Calculated properties

With PBEsol+D3(BJ), we obtain for K2CdO2 [I4/mmm] a computed direct band gap of 1.717 eV.

With HSE06+D3, we obtain for BeS [P-3m1] (biaxial ε_∥ = -3%, (0001) plane) a computed direct band gap of 6.024 eV, an energy relative to the unstrained structure of 21.07 meV per atom and a ⟨σ_∥⟩ (tension positive) of -7.492 GPa.

With DFT (PBEsol), we obtain for PtGe [P4/nmm] an electrical resistivity at 300 K of 11.2 μΩ-cm.

Calculations on HgCdSTe [Cm] with PET-OMat-S (machine-learned potential) yield an E_f of -0.31 eV per atom.

Calculations on SnRbH [Ama2] with PET-OMAD-S (machine-learned potential) yield a mean atomic volume of 29.3 Å^3/atom.

With TASK, we obtain for SnSi7 [Cm] a computed direct band gap of 1.000 eV.

With PBE0, we obtain for Ba4N2HCl [R-3m] a computed band gap E_g of 2.70 eV.

With hybrid DFT (HSE06), we obtain for CdYLa2 [P4/mmm] (remark: doubtful) an electronic density of states near the Fermi level (within about 0.2 eV) of 1.113 states/eV per atom.

Calculations on ZrLi2KCsSe4 [P2] with AM05 (remark: doubtful: it includes the strain energy of another functional's geometry) yield an E_f of -1.29 eV per atom.

With HISS+SOC, we obtain for ZnInGaHfN4 [Pm] a mean atomic volume of 13.3 Å^3/atom.

With r²SCAN+D3(BJ)-ATM, we obtain for Hf3TiCN3 [Amm2] an E_f of -1.77 eV per atom.

Calculations on AlCdIr2 [P4/mmm] with rev-vdW-DF2 yield an E_f of -0.29 eV per atom.

Calculations on LuScSe2BrCl [Pmm2] with SevenNet-l3i5+D3(BJ) (machine-learned potential) yield an E_f of -1.95 eV per atom.

With hybrid DFT (HSE06), we obtain for Ga5AlSb6 [C222] an E_f of -0.26 eV per atom.

Calculations on PdSb2 [Pnnm] with DFT (r2SCAN) yield an E_f of -0.35 eV per atom.

Calculations on Sr3ZnO [Pm-3m] (on the lattice of Ca3ZnO) with DFT (r2SCAN) yield an electronic density of states near the Fermi level (within about 0.2 eV) of 0.829 states/eV per atom, an intraband plasma frequency ω_p (isotropic average) of 3.548 eV and a directionally averaged resistivity–mean free path product of 15.67 10⁻¹⁶ Ω m².

With DFT (PBEsol), we obtain for HgZn3STe3 [R3m] (on the lattice of HgCd3STe3) a wavenumber of the lowest-lying optical phonon at the Brillouin zone centre (negative if imaginary) of 18.15 cm-1.

With DFT (PBEsol), we obtain for Ti3MoSi2 [Fmm2] (+1% uniaxial strain along [010]) a wavenumber of the lowest-lying optical phonon at the Brillouin zone centre (negative if imaginary) of 164.4 cm-1.

With DFT (PBEsol), we obtain for LaCuSnS3 [P21/m] a low-frequency dielectric constant of 24.7.

With DFT (PBEsol), we obtain for Cu4SiGeSe6 [Cm] a S-wave velocity of the polycrystalline material of 2.259 km/s and a Θ_D (elastic) of 274.3 K.

With MACE-MPA-0 (machine-learned potential), we obtain for Hf3CP2 [Immm] an incompressibility of 138 GPa.

Calculations on RbLi2Bi [Pmmn] with hybrid DFT (HSE06) yield a computed band gap E_g of 0.72 eV.

With r²SCAN+rVV10, we obtain for GaAlBiSb [Cc] a conduction-band effective mass of 0.02 m0.

Calculations on TiMg6O8 [Fm-3m] (uniaxially strained by +0.75% along [001]) with LDA+U yield a computed band gap E_g of 4.21 eV.